- Ta(110) with 3.3×10¹⁴ cm⁻² F adsorbed on the terrace, etch step *TaF + *F → TaF2(g) (the Ta is an adatom, and takes F from the terrace), 1.23 nm² supercell: r2SCAN+rVV10 (remark: not checked against measurements; a higher saddle may lie on the way) activation barrier 0.58 eV, reverse barrier (from the adsorbed products) 0.38 eV
- α-quartz silicon dioxide in P3221, phosphorus–hydrogen complex (P(Si)–H(i)), spin magnetic moments of 1 and 0 μB in charge states -1 and -2, respectively, metastable in charge state -2: HSE (remark: one charge is never the lowest (negative U); a lower electronic state was found; the pair isn't bound at some charges; one vibration describes it poorly; such barriers missed their lab check, and real ones can be far lower) classical capture barrier from the configuration-coordinate curves (electron capture at charge -1) 0.53 eV, Marcus capture barrier (electron capture at charge -1) 0.40 eV
- elementary step RhCl3* → RhCl2* + Cl* on the H-precovered (15.2 per nm²) Si-terminated RhSi(011) surface of MnP type, axes b < a < c, supercell area of 1.58 nm²: rev-vdW-DF2 (remark: this method missed its lab check on clean surfaces' barriers; the saddle has no imaginary mode on a rigid slab) energy of the transition state relative to the gas-phase reactant -2.91 eV, energy of the transition state less that on the clean surface, both relative to the gas 1.50 eV
- non-crystalline Ga-Zn oxide of metal composition Ga:Zn = 5:1, O atom (bonded to 3 Ga; 3.28 Å from the defect) at an O vacancy (charge +2; the missing O was bonded to 3 Ga; nearest metals Ga at 2.2 Å, Ga at 2.4 Å, Ga at 2.5 Å, Ga at 2.5 Å and Ga at 2.8 Å): HSE06 on r2SCAN geometries (remark: such values missed their lab check; a learned potential made the glass; includes a lasting rearrangement of the glass) quadrupole coupling C_Q of ¹⁷O 5.75 MHz
- dissociation of adsorbed Si3H8 into SiH3SiHSiH3* and H* on Si-terminated TaSi2(10-12) bearing 7.9 CH3 per nm², supercell area of 1.53 nm²: r2SCAN+rVV10//rev-vdW-DF2 (remark: the same calculation in rev-vdW-DF2 missed its lab check on clean surfaces' barriers; the surface itself rearranges; the layer rearranges into a higher form than its reference, and a lower one may exist; an adsorbed state may be short-lived; the layer has a lower arrangement that the search missed; the saddle has no imaginary mode on a rigid slab; counts from the reactant's rearranged layer; the top may be too high, as its layer is in a higher form than the reactant's; the saddle is mainly another motion than the bond's breaking; further bonds break past the saddle) reverse activation barrier from the separately adsorbed products 2.22 eV
- Si3N4 on polar Al0.25Ga0.75N surfaces, N atom (bonded to 1 Al at 1.89 Å and 3 Ga at 1.93 to 1.98 Å; 3.9 Å from the defect's centre; 1.4 Å into the Al0.25Ga0.75N from the interface at the metal face (0001) of Al0.25Ga0.75N) at interstitial H (charge -1; 2.6 Å into the Al0.25Ga0.75N from the interface at the metal face (0001) of Al0.25Ga0.75N) in a stack: HSE06 ΔSCF (remark: atoms' shifts narrowly missed their lab check; one small model of the interface) core-level N 1s binding-energy shift (relative to the same atom without the defect) -0.34 eV
- Sn(CH3O)2Cl2···CH3OH precursor complex on the gas-phase protolysis pathway to Sn(CH3O)3Cl + HCl, spin multiplicity 1: ωB97M-V//ωB97X-D3(BJ) (remark: not checked against measurements) enthalpy at 298 K relative to the separated reactants -57.9 kJ/mol
- thermal ALD of Cu on the (111) surface of Cu with an Cu(P(CH3)3)(acac) pulse then an O2 pulse, doses: 10 Pa for 2 s then 100 Pa for 10 s, with 5 s purges, acac: acetylacetonate: a mean-field microkinetic model on r2SCAN+rVV10//rev-vdW-DF2 (worse than guessing on published processes) (remark: this model missed its lab check; the growth of metal is probably false, as such processes give oxides; the model has no sink for the precursor's carbon, so any that stays limits growth; saturation is unsure, as dense layers rebuild the surface; near this end, growth that counts as self-limited may still rise with the dose) lowest temperature of the ALD window (scanned from 50 to 400 °C) 200 °C